GaN (gallium nitride), Fe-B pair (Fe<sub>Ga</sub>–B<sub>Ga</sub>), ground-state structure at each charge state q by HSE06 hybrid DFT (remark: not checked against measurements) => lowest diagonal component of the elastic dipole tensor in its principal axes, for charge state -1 and a Fermi level at the valence band edge (positive if it swells the crystal) -16.0 eV, middle eigenvalue of the elastic dipole tensor, charge state -1, E<sub>F</sub> at the valence band maximum (positive for lattice expansion) -12.1 eV, largest principal value of the elastic dipole tensor in charge state -1 with the Fermi level at the VBM (positive for lattice expansion) -11.8 eV